DFT results

When a Si vacancy defect next to a Sn atom occupying a Ge lattice site in zincblende Si0.5Ge0.5 (atomically ordered alloy, nearly Cs-symmetric defect with q = -1 and S = 1/2) is calculated with PBEsol on HSE06 geometries (remark: sensitive to the k-mesh), the total spin population on the Ge atoms is 0.52 electrons, the total spin population on the Si atoms is 0.46 electrons and the total spin population on the Sn atoms is 0.01 electrons. We ran DD-PBE0 on HSE06 geometries on Ge on Si's site next to Hf on Si's site in β-Si3N4 (P63/m) (charge -1, spin 1/2, about C1 symmetry) (remark: this charge is never the stable one) and found that its total spin population on the Ge atoms is 0.00 electrons, its total spin population on the Hf atoms is 0.38 electrons, its total spin population on the N atoms is 0.30 electrons and its total spin population on the Si atoms is 0.32 electrons. When a Nb atom occupying a Zr lattice site next to a Ge atom occupying a Zr lattice site in monoclinic O2Zr (P21/c) (0 charge state, S = 1/2, symmetry close to C1) is calculated with PBEsol on HSE06 geometries (remark: this charge is never the stable one), the total spin population on the Ge atoms is 0.42 electrons, the total spin population on the Nb atoms is 0.02 electrons, the total spin population on the O atoms is 0.49 electrons and the total spin population on the Zr atoms is 0.07 electrons. We ran HSE06 on an Os atom occupying a Ge lattice site in rutile GeO2 (P42/mnm) (charge +1, spin 3/2, about D2h symmetry) (remark: the ground state is unsure) and found that its total spin population on the Ge atoms is 0.06 electrons, its total spin population on the O atoms is 0.88 electrons and its total spin population on the Os atoms is 2.06 electrons. When Ge on Y's site next to N on O's site in cubic Y2O3 (Ia-3) (charge -1, spin 1/2, on the Y site with 6 O at a mean 2.28 Å, about C1 symmetry) is calculated with PBEsol on HSE06 geometries (remark: this charge is never the stable one), the total spin population on the Ge atoms is 0.42 electrons, the total spin population on the N atoms is 0.16 electrons, the total spin population on the O atoms is 0.36 electrons and the total spin population on the Y atoms is 0.07 electrons. When a S atom occupying an O lattice site next to a Ge atom occupying a Si lattice site in alpha-quartz O2Si (P3221) (-1 charge state, S = 1/2, symmetry close to C1) is calculated with DD-PBE0 on HSE06 geometries (remark: a lower, rearranged state exists), the total spin population on the Ge atoms is 0.41 electrons, the total spin population on the O atoms is 0.27 electrons, the total spin population on the S atoms is 0.31 electrons and the total spin population on the Si atoms is 0.01 electrons. When a substitutional Pt impurity in diamond-cubic Ge (experimental lattice parameters, q = -1, S = 1/2, approximately Cs symmetry) is calculated with DD-PBE0 on HSE06 geometries (remark: sensitive to the k-mesh), the total spin population on the Ge atoms is 0.79 electrons and the total spin population on the Pt atoms is 0.21 electrons.